Computed values

| compound | symmetry | theory | remark | ΔE_mix vs. Pm3̄m LaAlO₃ and Pm3̄m ScAlO₃ [meV atom⁻¹] |
|---|---|---|---|---|
| LaScAl2O6 | P4/mmm | hybrid DFT (HSE06) | doubtful: it includes the strain energy of another functional's geometry | 15.64 |